First-principles data

## tetragonal Ta8Ni (I4/mmm), (110) slab, d_slab = 6.7 Å
PET-OMat-S (machine-learned potential) results
surface energy γ: 2.53 J/m²

## tetragonal SrLa2AlO (P4/mmm), neutral La monovacancy (V(La)), 30 atoms per supercell
HSE06 results
density of states within about 0.4 eV of the Fermi energy: 0.374 states/eV per atom

## tetragonal CaAg2Zn2 (I4/mmm), Au dopant on an Ag site (Au(Ag)), 1 out of 10
r2SCAN+D4+SOC results
substitution energy E_sub: -0.74 eV

## orthorhombic PtNiCu3 (Imm2), (110) slab, d_slab = 8.4 Å
HSE06 results
computed Eg: 0.00 eV